## NaScSi$_{2}$O$_{6}$ pyroxene
DFT (r2SCAN) results
energy of formation: -3.16 eV/atom

## tetragonal Fe$_{5}$Al$_{4}$ (space group No. 139)
DFT (r2SCAN) results
energy of formation: -0.17 eV/atom

## calcite-type indium borate
full matrix elements in PBEsol, on HSE06's bands results
remark: not converged
hole mobility from full matrix elements: 6 cm²/(V s)

## orthorhombic CdSnAsP (space group No. 24)
hybrid DFT (HSE06) results
calculated least direct gap: 0.75 eV
calculated band gap with spin-orbit coupling: 0.69 eV

## pyroxene NaMnGe$_{2}$O$_{6}$
DFT (r2SCAN) results
shear modulus: 48 GPa
Young's modulus: 122 GPa

## orthorhombic Ca$_{3}$FeSi$_{2}$O$_{8}$ (space group No. 26)
r2SCAN+U, with HSE06's ε∞ results
highest vibration at Γ, with the longitudinal shift: 1018 cm⁻¹
polar coupling factor 1/ε∞ − 1/ε0: 0.228

## KTlGeSe3 (space group C2/m)
r2SCAN+rVV10 results
net moment: 0.00 μB/atom

## tetragonal GaVO$_{4}$ (gallium vanadate) (space group No. 82)
hybrid DFT (HSE06) results
calculated band gap: 4.94 eV

## monoclinic Tl$_{2}$HfTe$_{3}$ (space group No. 11)
r2SCAN+rVV10 results
shear modulus: 17 GPa
Young's modulus: 43 GPa

## Cu2ZnSnS4 (space group I-4), temperature: 300, bands: hse06, carriers: electrons, doping: 19
phonons at Γ and the response to a field (r2SCAN) results
static permittivity, as AMSET was given it: 11.8
polar phonon's effective energy: 36 meV

## orthorhombic Fe$_{6}$Ni$_{5}$Rh (space group No. 65)
DFT (r2SCAN) results
density: 8.78 g/cm³
energy above competing phases: 35 meV/atom
cohesive energy: 4.82 eV/atom
states at Fermi level: 0.70 per eV per atom

## monoclinic NaYMgMoO$_{6}$ (space group No. 4)
r2SCAN, at 0 K, by one route results
spontaneous polarisation: 21.0 μC/cm²

## monoclinic Hf$_{2}$Ti$_{2}$N$_{3}$ (space group No. 12)
r2SCAN, for the best-conducting or the mean polarisation results
remark: above a zero of ε1 at 1.29 eV that is too damped to count
energy of the lowest plasmon for the best-conducting or the mean polarisation: 16.24 eV

## orthorhombic MnNi$_{2}$ (space group No. 65)
DFT (r2SCAN) results
energy of formation: -0.19 eV/atom

## orthorhombic Mn$_{4}$RuGe (space group No. 65)
DFT (r2SCAN) results
density: 7.68 g/cm³
energy above competing phases: 54 meV/atom
cohesive energy: 3.98 eV/atom
states at Fermi level: 0.60 per eV per atom

## Nb4CoGe (space group P4/mcc)
anisotropic Eliashberg theory in r2SCAN results
superconducting temperature by anisotropic Eliashberg theory in r2SCAN, with any correction for spin-orbit coupling: 3.8 K